Calculated properties

DFT-PBE gives Al4P3As (Amm2, orthorhombic) a mean clamped-ion dielectric constant of 8.461 and a directionally averaged long-wavelength refractive index of 2.909.
PW91 gives wurtzite AlP a volume per atom of 20.9 A^3/atom.
HSE06@PBE predicts that Cd3STeSe (Pmm2, orthorhombic) (periodic 1/1 multilayer) has a calculated VBM–CBM gap of 1.23 eV.
PBEsol+D3(BJ) predicts that a sheet of BiSbTe3 (two layers, parallel, Te over Sb) (remark: doubtful) has an ionization potential (IP) of 4.84 eV.
SCAN gives rock-salt CaSe (Fm-3m) a volume per atom of 26.1 A^3/atom.
DFT-r2SCAN predicts that intermetallic TaWMo4 (Cmmm, orthorhombic) (periodic 1/1 multilayer) has an average distance between Ta and its 8 nearest neighbours of 2.775 angstrom.
HSE03 predicts that an ultrathin sheet of copper iodide (CuI) (bilayer, 0° twist, I atop I) has an ionization potential (IP) of 5.41 eV.
PBE+D3(BJ) gives an ultrathin sheet of SnSSe a calculated min. direct gap of 1.397 eV.
DFT-PBE gives Zr2Hf2H7O (Pm, monoclinic) (periodic 2/2 multilayer) an average distance between Zr and its 8 nearest neighbours of 2.105 angstrom and an average distance between Hf and its 8 nearest neighbours of 2.078 angstrom.
Stillinger-Weber (force field) gives HgCd3SeSTe2 (P3m1, trigonal) (periodic 2/2 multilayer) a volume per atom of 29.9 A^3/atom.
MACE-MPA-0 (machine-learned potential) gives Mg3Sn3S4Se2 (P2/m) (1 + 1 superlattice) a bulk modulus B of 43 GPa.
DFT (LDA) predicts that YRhAs (I41md) has a mean density of states in a window of roughly ±0.4 eV centred on EF of 0.523 states/eV per atom.
DFT-PBEsol predicts that a sheet of MoSe2 (two layers, turned 180°, Se over a hollow) has an ionization potential (IP) of 5.11 eV.
DFT-PBEsol predicts that Hf2SO (P-6m2, hexagonal) has a theoretical density of 11.93 g/cm^3, a mean distance to the closest neighbouring atom of 2.413 angstrom, a cell length a of 3.157 angstrom, a c-axis lattice parameter of 6.533 angstrom and an average distance between Hf and its 6 nearest neighbours of 2.449 angstrom.
revPBE gives In3AlAs2P2 (Cm) (4 + 4 superlattice) an electron effective mass m* of 0.04 m0.
DFT (LDA) gives an ultrathin sheet of BiSnSbS4 (bilayer, 0° twist, S atop S) (remark: doubtful) a CBM depth below vacuum of 5.45 eV.
PBE+D3(BJ) gives a sheet of BiInSeTe2 (two layers, parallel, Te over In) a bilayer E_bind per unit area of 0.397 J/m^2.
MACE-MPA-0 (machine-learned potential) gives MoWP2Sb2 (Cm, monoclinic) a formation energy from the elements of -0.06 eV atom⁻¹.
DFT-PBEsol predicts that intermetallic TaAlAg2 (Pccm, orthorhombic) (periodic 2/2 multilayer) has an average distance between Ta and its 10 nearest neighbours of 2.860 angstrom.
DFT (LDA) predicts that a sheet of WSeTe (two layers, turned 180°, Te over Se) has a calculated min. direct gap of 0.806 eV.
DFT-PBE predicts that rocksalt HfN (Fm-3m, cubic) has a cell length a of 4.534 angstrom, a theoretical density of 13.71 g/cm^3, a mean distance to the closest neighbouring atom of 2.267 angstrom and an average distance between N and its 6 nearest neighbours of 2.267 angstrom. Measurements on HfN (Fm-3m) find a = 4.524 Å (B1 (NaCl)) and a density of 13.7 g/cm³ (cubic, approximate).
DFT-PBE gives an ultrathin sheet of VTeSe (2L, θ = 180°, Se atop V) a total magnetic moment per atom of 0.29 μ_B/atom.
DFT-PBEsol gives Ni2GeSi (Pmn2_1, orthorhombic) (remark: doubtful: it includes the strain energy of another functional's geometry) a formation energy from the elements of -0.47 eV atom⁻¹.
MACE-MPA-0 (machine-learned potential) gives AlGaScInO6 (R3, rhombohedral) (periodic 2/2 multilayer) a volume per atom of 10.9 A^3/atom.